DFT results

[HSE06-D3(BJ)//r2SCAN+rVV10] α-cristobalite SiO2(101) slab terminated by 4.9 single Si–OH groups per nm² of surface, etch step (*CH2)SiF3 + HF(g) + NH3(g) → *CH3 + NH3(g) + SiF4(g) (HF breaking the last Si-C back bond, with NH3 as the proton's relay), 1.63 nm² supercell (remark: not checked against measurements; a proton is already shared or passed in the adsorbed state): co-adsorption energy of both molecules before reaction (negative if bound) = -1.58 eV